DFT results

amorphous HfO₂ surface with an OH density of 6.7 nm⁻², reaction MoO2Cl2 → MoO2Cl* + Cl* at a full inhibitor layer of acetylacetone (enol) (bound by Hacac + OH* → C5H7O2* + H2O; 3.3 per nm²), less one molecule per cell,, 1.19 nm² cell, gas at 10 Pa
functional: transition-state theory on optB88-vdW//r2SCAN+rVV10
remark: not checked against measurements; from a constrained structure, not a true saddle; one patch of a glass that a learned potential made; the inhibitors move aside, over an unknown barrier; the top may be a constrained point on the way into the layer; the top of the way in, as none of the reaction's own was located; with estimated vibrations
log10 of the rate constant from the adsorbed state in s⁻¹ at 400 °C: 5.7